Simulation summary

Q: What does r2SCAN give for a V_Sn-Sb_Sn pair in rutile SnO2 (P42/mnm) (lowest formation energy configuration for each q) (remark: not checked against measurements)?
A: The relaxation volume ΔV_rel of the -2 charge state, Fermi energy at the valence band edge is 4.1 Å³ and the relaxation volume ΔV_rel of the -2 charge state, Fermi energy at the conduction band edge is -13.0 Å³.

Q: What does HSE06 give for C on O's site next to Ca on Hf's site in monoclinic HfO2 (P21/c) (in its lowest form at each charge) (remark: not checked against measurements)?
A: The relaxation volume in charge state 0 is 9.8 Å³.

Q: What does r2SCAN give for a N_i-C_i pair in 4H-SiC (P63mc) (lowest formation energy configuration for each q) (remark: not checked against measurements)?
A: The relaxation volume ΔV_rel of the -1 charge state, Fermi energy at the valence band edge is 19.9 Å³, the relaxation volume ΔV_rel of the -1 charge state, Fermi energy at the conduction band edge is 19.5 Å³, the slope of defect formation energy vs. (001) biaxial tensile strain, charge state -1, Fermi level at VBM is -549 meV/%, the lowest slope of formation energy vs. tensile strain among defect orientations, uniaxial stress along [100], charge -1, Fermi level at the valence band maximum is -421 meV/% and the maximum strain derivative of the defect formation energy over orientations, uniaxial tension along [100], charge state -1, Fermi level at the VBM is -93 meV/%.